Computed values

Bi2 O4 Sr1 in C2/m, no. 12, cadmium substitutional on bismuth (Cd_Bi) (site 1 of 2), 1 of 8 replaced by LDA → total spin magnetic moment of the cell 0.999 μB, maximum local spin moment 0.389 μB
FrNiBr3 in P63/mmc, neutral Fr vacancy, 30-atom cell by r²SCAN+rVV10 → total spin magnetic moment of the cell 11 μB, maximum local spin moment 1.472 μB
Ba2CaPd3O6 in Fmmm, Cu substituting for Pd (site 2 of 2), 1 in 6 by r²SCAN → total spin magnetic moment of the cell 1 μB, maximum local spin moment 0.590 μB
Fe1 Ni3 in Cm, no. 8, neutral oxygen interstitial (O_i), 32-atom supercell by HSE06 → total spin magnetic moment of the cell 44.9 μB, maximum local spin moment 3.337 μB